Simulation summary

At the HSE06 ΔSCF on r2SCAN+rVV10 geometries level, a C atom (in a molecule with no bond to the surface; bonded to 2 H and 2 C; one of 2 alike) of intact adsorbed (benzene)(1,3-cyclohexadiene)ruthenium on amorphous SiO2 surface with OH at an areal density of 4.1 nm⁻² (coverage 0.69 per nm²) (remark: its lab check passed, but had no case like this; one small patch, and a learned potential made the glass; the surface is metastable, as it has a lower form) shows a C 1s core-level binding energy (CLBE, from the surface's pre-adsorption vacuum level, aligned to one measured peak) of 289.71 eV.